Computed values

compound	case	method	density of states N(E) averaged over approximately EF ± 0.2 eV [states/eV per atom]
Heusler ScCu2Al	(110) slab, 4.3 Å slab	DFT-r2SCAN	0.450